Calculated properties

HfO2 in the antipolar Pbca structure, dual-substituted on the cation sublattice with 3.12% Sc and 3.12% P, fully relaxed Hf30ScPO64 supercell, one special quasi-random structure
functional: r²SCAN+rVV10
effective coordination of O atoms: 3.3
average bond length l_av of O: 2.091 Å

non-polar orthorhombic (Pbcn) HfO2 with Y on 3.12% of the cation sites and P on 3.12% of the cation sites, stress-free, one quasi-random Hf30YPO64 cell
functional: r²SCAN+rVV10
effective coordination of O atoms: 2.7
average bond length l_av of O: 2.044 Å

antipolar orthorhombic (Pbca) HfO2 with Al on 6.25% of the cation sites and Ta on 6.25% of the cation sites, clamped to the polar phase's (001) plane at -2% biaxial strain, in its own lowest orientation, one quasi-random Hf28Al2Ta2O64 cell
functional: r²SCAN+rVV10
effective coordination of O atoms: 3.4
average bond length l_av of O: 2.112 Å

Mg-doped tetragonal (P42/nmc) Hf0.25Zr0.75O2 with Mg on 3.12% of cation sites and compensating vacancies on 1.56% of O sites, fully relaxed Zr24Hf7MgO63 supercell, one special quasi-random structure
functional: r²SCAN+rVV10
effective coordination of O atoms: 3.4
average bond length l_av of O: 2.150 Å

Y:Hf0.5Zr0.5O2 in the antipolar Pbca phase, 12.5 cation% Y, with compensating V_O on 3.12% of O sites, ε_xx = ε_yy = -2% referred to the polar phase's (001) plane, this phase's own lowest-energy orientation, one SQS realization, Hf14Zr14Y4O62
functional: r²SCAN+rVV10
effective coordination of O atoms: 3.4
average bond length l_av of O: 2.140 Å

wurtzite Zn0.67Mg0.33O with Na on 8.33% of the cation sites and compensating vacancies on 4.17% of the O sites, stress-free, one quasi-random Zn28Mg16Na4O46 cell
functional: r²SCAN+rVV10
effective coordination of O atoms: 3.9
average bond length l_av of O: 1.971 Å

zinc blende Al0.67Sc0.33N with C on 2.08% of the anion sites and O on 2.08% of the anion sites, fully relaxed Al32Sc16CN46O supercell, one special quasi-random structure
functional: r²SCAN+rVV10
effective coordination of O atoms: 3.7
average bond length l_av of O: 1.979 Å
effective coordination of C atoms: 4.0
average bond length l_av of C: 1.957 Å

Hf0.5Zr0.5O2 in the orthorhombic Pbcn structure with 12.5% Ti substitution on the cation sublattice, ε_xx = ε_yy = -2% referred to the polar phase's (001) plane, this phase's own lowest-energy orientation, one SQS realization, Hf14Zr14Ti4O64
functional: r²SCAN+rVV10
effective coordination of O atoms: 2.8
average bond length l_av of O: 2.062 Å

sphalerite-type Zn0.67Mg0.33O with Ti occupying 4.17% of the cation sublattice and compensating vacancies occupying 4.17% of it, fully relaxed Zn28Mg16Ti2O48 supercell, one special quasi-random structure
functional: r²SCAN+rVV10
effective coordination of O atoms: 3.7
average bond length l_av of O: 1.952 Å